compound, symmetry, system, theory, remark, result
Zn3Hg2Mg2Te7, R3m, -, r2SCAN, -, lowest ω_opt(Γ) (< 0 if imaginary) 14.80 cm⁻¹
SnZrS2Se2, P-3m1, -, rVV10, -, lowest ω_opt(Γ) (< 0 if imaginary) 27.54 cm⁻¹
MnCu4In, F-43m, +3% uniaxial strain along [110], PBEsol, -, lowest ω_opt(Γ) (< 0 if imaginary) 72.59 cm⁻¹
Rb4HCl2Br, P2/m, -1% uniaxial strain along [100], PET-OMAD-S (machine-learned potential), -, lowest ω_opt(Γ) (< 0 if imaginary) 36.31 cm⁻¹
LaRbF4, P4/mmm, -, r2SCAN, -, "lowest ω_opt(Γ) (< 0 if imaginary) 88.23 cm⁻¹; Tr(κ_L)/3 at room temperature 4.129 W/(m·K); lattice thermal conductivity perpendicular to the c axis at room temperature 4.863 W/(m·K); lattice thermal conductivity in the c direction at room temperature 2.663 W/(m·K); mean phonon thermal conductivity κ_ph at room temperature, excluding phonon-isotope scattering 4.135 W/(m·K)"
Ru2Mg2P, P4/mbm, -, PET-OMat-S (machine-learned potential), -, lowest ω_opt(Γ) (< 0 if imaginary) 90.75 cm⁻¹
PbHf3O8, Immm, -3% biaxial strain in the (001) plane, PBEsol, -, lowest ω_opt(Γ) (< 0 if imaginary) -38.29 cm⁻¹; average high-frequency dielectric constant 5.134; zero-frequency electronic refractive index (directional average) 2.266
HgGeSb2, R-3m, on the lattice of InGeSb2, HSE06, -, lowest ω_opt(Γ) (< 0 if imaginary) 63.06 cm⁻¹
ordered Zn0.5Hg0.5Te, P3m1, -, r2SCAN, -, lowest ω_opt(Γ) (< 0 if imaginary) 17.11 cm⁻¹
Ti2PtNiGe2, R3m, +2% uniaxial strain along [0001], r2SCAN, -, lowest ω_opt(Γ) (< 0 if imaginary) 112.0 cm⁻¹
elpasolite Cs2LiYCl6, Fm-3m, -, PBEsol, -, lowest ω_opt(Γ) (< 0 if imaginary) 42.43 cm⁻¹
LaBaTe2, R-3m, "+2% biaxial strain in the (0001) plane, other dimensions held", r2SCAN, -, lowest ω_opt(Γ) (< 0 if imaginary) 77.17 cm⁻¹
SnZrSe4, P2/m, -, HSE06+D3(BJ), -, lowest ω_opt(Γ) (< 0 if imaginary) 36.44 cm⁻¹
CuSr2O2Br, R-3m, -, PBEsol, -, "lowest ω_opt(Γ) (< 0 if imaginary) 57.02 cm⁻¹; Tr(κ_L)/3 at room temperature 4.623 W/(m·K); lattice thermal conductivity perpendicular to the c axis at room temperature 4.779 W/(m·K); lattice thermal conductivity in the c direction at room temperature 4.313 W/(m·K); mean phonon thermal conductivity κ_ph at room temperature, excluding phonon-isotope scattering 4.671 W/(m·K)"
MoAgLiO4, I-4, -, BEEF-vdW, -, lowest ω_opt(Γ) (< 0 if imaginary) 63.48 cm⁻¹
MgCN2 (magnesium cyanamide), P6_3/mmc, +0.75% shear strain between [1-100] and [11-20], PBEsol, -, "lowest ω_opt(Γ) (< 0 if imaginary) 30.23 cm⁻¹; Tr(κ_L)/3 at room temperature 18.99 W/(m·K); lattice thermal conductivity perpendicular to the c axis at room temperature 19.64 W/(m·K); mean phonon thermal conductivity κ_ph at room temperature, excluding phonon-isotope scattering 19.47 W/(m·K)"
SbSO, I4/mmm, +1% uniaxial strain along [110], HISS, -, lowest ω_opt(Γ) (< 0 if imaginary) -150.8 cm⁻¹
ordered Ge0.5Si0.5O2, Cmmm, -, r2SCAN, -, "lowest ω_opt(Γ) (< 0 if imaginary) 196.1 cm⁻¹; Tr(κ_L)/3 at room temperature 55.07 W/(m·K); mean phonon thermal conductivity κ_ph at room temperature, excluding phonon-isotope scattering 57.74 W/(m·K)"
SnSrN2, I-42d, -, r2SCAN, -, lowest ω_opt(Γ) (< 0 if imaginary) 112.2 cm⁻¹
AlZn3, P6_3/mmc, -, PBEsol, -, lowest ω_opt(Γ) (< 0 if imaginary) 74.23 cm⁻¹
AlGa2As3, I-4m2, -, r2SCAN, -, "lowest ω_opt(Γ) (< 0 if imaginary) 74.08 cm⁻¹; Tr(κ_L)/3 at room temperature 36.47 W/(m·K); lattice thermal conductivity perpendicular to the c axis at room temperature 39.61 W/(m·K); mean phonon thermal conductivity κ_ph at room temperature, excluding phonon-isotope scattering 37.13 W/(m·K)"
Cs3KAg4O4, P1, -, r2SCAN, -, lowest ω_opt(Γ) (< 0 if imaginary) 25.09 cm⁻¹; average high-frequency dielectric constant 3.416; zero-frequency electronic refractive index (directional average) 1.848
Cs2AlF5 (cesium pentafluoroaluminate), P4/mmm, -, PBEsol, -, lowest ω_opt(Γ) (< 0 if imaginary) 53.21 cm⁻¹; average high-frequency dielectric constant 2.094; zero-frequency electronic refractive index (directional average) 1.447; birefringence n_∥ − n_⊥ relative to the optic axis 0.039
Ga5InAs6, P31m, -3% uniaxial strain along [11-20], r2SCAN, -, lowest ω_opt(Γ) (< 0 if imaginary) 55.13 cm⁻¹
TlBiSe3, R3m, on the lattice of BiInSe3, r2SCAN+D3(BJ), -, lowest ω_opt(Γ) (< 0 if imaginary) 28.77 cm⁻¹
PtBa2H4, I4/mmm, -, BEEF-vdW, -, lowest ω_opt(Γ) (< 0 if imaginary) 56.79 cm⁻¹
Co2ZrP2, P-3m1, +2% uniaxial strain along [11-20], r2SCAN, -, lowest ω_opt(Γ) (< 0 if imaginary) 163.7 cm⁻¹
Ga3B2As5, R3m, -, PBEsol, -, lowest ω_opt(Γ) (< 0 if imaginary) 47.45 cm⁻¹
InVO4 (indium vanadate), I4_1/a, on the lattice of ScVO4, vdW-DF3-opt1, -, lowest ω_opt(Γ) (< 0 if imaginary) 139.2 cm⁻¹
ScAsO3, R3m, on the lattice of YAsO3, r2SCAN, -, lowest ω_opt(Γ) (< 0 if imaginary) 131.0 cm⁻¹; average high-frequency dielectric constant 3.613; zero-frequency electronic refractive index (directional average) 1.901; birefringence n_∥ − n_⊥ relative to the optic axis -0.175
HfPt3S3Se5, Pm, -, r2SCAN+D3(BJ), -, lowest ω_opt(Γ) (< 0 if imaginary) 20.74 cm⁻¹
InTa3, Pm-3n, at 6 GPa, HSEsol+SOC, doubtful, lowest ω_opt(Γ) (< 0 if imaginary) 18.33 cm⁻¹